Computed values

formula	space group	case	functional	remark	surface energy σ [J m-2]
Hf2RuSi2	P4/mbm	(100) surface, 9.4 Å film	hybrid DFT (HSE06)	doubtful: it includes the strain energy of another functional's geometry	2.53
CaMg2P2O8(10-11)	P-3, trigonal	7.7 Å film	DFT (PBEsol)	-	0.47
RhCo2Al3(110)	P4/mmm, tetragonal	4.1 Å film	DFT (PBEsol)	-	2.41
Mn2AsSb	P-6m2	(11-20) surface, 3.7 Å film	HISS	doubtful: it includes the strain energy of another functional's geometry	0.51
ScCuIn	P-62m	(10-10) surface, 12.7 Å film	MACE-MPA-0 (machine-learned potential)	-	1.24
Ti2CrRh(110)	P4/mmm, tetragonal	8.5 Å film	r²SCAN+rVV10	-	2.39
LaTiIr2Ga(100)	I-4m2, tetragonal	6.1 Å film	DFT (r2SCAN)	-	1.53
LiCdInSe3	Cm	(010) surface, 6.3 Å film	hybrid DFT (HSE06)	-	0.38